Task: estimate the BEEF-vdW on rescaled rev-vdW-DF2 geometries result for subsurface F_i in Mo3Si(110) (Si termination) (F adlayer at 10.3 at./nm² (7 at./cell), most weakly held atom buried at its energetically preferred site 2.15–4.3 Å down, rest of the layer still on the surface) (remark: the same calculation in rev-vdW-DF2 missed its lab check on pure metals; reference state: metastable, as a structure with another adatom moved lies lower).
Answer: energy relative to the adsorbed state F* 4.70 eV

Q: What does BEEF-vdW on rescaled rev-vdW-DF2 geometries give for atomic fluorine incorporated interstitially just below the (0001)-oriented Ru surface (F adlayer at 5.2 at./nm² (3 at./cell), most weakly held atom buried at its energetically preferred site 2.15–4.3 Å down, rest of the layer still on the surface) (remark: the same calculation in rev-vdW-DF2 missed its lab check on pure metals; metastable, as a structure with a displaced host atom lies lower)?
A: The energy relative to the adsorbed state F* is 6.15 eV.

Task: estimate the r2SCAN+rVV10 on rescaled rev-vdW-DF2 geometries result for F at a subsurface interstitial site of the Si/Ti-terminated Ti5Si3(0001) surface (least tightly bound of 5 adsorbed F per cell (10.4 per nm²), incorporated at its most favorable site up to 2.15 Å into the slab, with the others kept on the surface) (remark: the same calculation in rev-vdW-DF2 missed its lab check on pure metals; the slab may have a lower magnetic state; reference state: metastable, as a structure with one of the layer's atoms under the surface lies lower).
Answer: energy relative to the adsorbed state F* -1.37 eV